First-principles data

Al3BeMg3Si2 (space group P-62m) / r²SCAN / electrical resistivity of a square nanowire 8 nm wide at 300 K (r2SCAN) 42.0 μΩ·cm
LuPd2Si2 (space group I4/mmm) / r²SCAN / electrical resistivity of a square nanowire 8 nm wide at 300 K (r2SCAN) 16.6 μΩ·cm
LaSi2Zn2 (space group I4/mmm) / r²SCAN / electrical resistivity of a square nanowire 8 nm wide at 300 K (r2SCAN) 20.0 μΩ·cm
Ta2WRe (space group Fm-3m) / r²SCAN / electrical resistivity of a square nanowire 8 nm wide at 300 K (r2SCAN) 17.0 μΩ·cm
Ba2Pt (space group P-3m1) / r²SCAN / electrical resistivity of a square nanowire 8 nm wide at 300 K (r2SCAN) 53.5 μΩ·cm
Ga2Li2Mg (space group R-3m) / r²SCAN / electrical resistivity of a square nanowire 8 nm wide at 300 K (r2SCAN) 34.3 μΩ·cm
YbAg2Si2 (space group I4/mmm) / r²SCAN / electrical resistivity of a square nanowire 8 nm wide at 300 K (r2SCAN) 22.2 μΩ·cm
RhTe2Tl (space group P-3m1) / r²SCAN / electrical resistivity of a square nanowire 8 nm wide at 300 K (r2SCAN) 97.5 μΩ·cm
CaH6RaRh2 (space group Fm-3m) / r²SCAN / electrical resistivity of a square nanowire 8 nm wide at 300 K (r2SCAN) 25.7 μΩ·cm
MgRhSb (space group F-43m) / r²SCAN / electrical resistivity of a square nanowire 8 nm wide at 300 K (r2SCAN) 24.8 μΩ·cm
CsCu2Si (space group R-3m) / r²SCAN / electrical resistivity of a square nanowire 8 nm wide at 300 K (r2SCAN) 27.0 μΩ·cm
La2RhSn4 (space group Amm2) / r²SCAN / electrical resistivity of a square nanowire 8 nm wide at 300 K (r2SCAN) 72.9 μΩ·cm